Computed values

- Sc4Ga2Ge3O15 (space group Cc): DFT (PBEsol) formation energy -2.55 eV per atom